{"compound": "SiO₂(101) (α-cristobalite, single SiOH: 4.9 nm⁻²)", "system": "Sb atom (in C6H18ClSb2Si2; bonded to Cl and Sb, and to O of the surface) of the adsorbed product of the step O-SbCl2* + Sb(SiMe3)3 → O-SbCl(Sb(SiMe3)2)* + SiMe3Cl (earlier: SbCl3 binds at O-H and loses Cl as HCl), surface concentration Γ = 0.61 nm⁻²", "method": "r²SCAN ΔSCF on r²SCAN+rVV10 geometries", "remark": "its lab check passed, but had no case like this; its calibration, in a metal, may not carry over; the product may have lower forms; less sure, as electrons probably drifted into a level that the hole pulls down", "Sb 3d5/2 binding energy (referenced to the vacuum level of the adsorbate-free surface, calibrated to one measured line) [eV]": 535.46}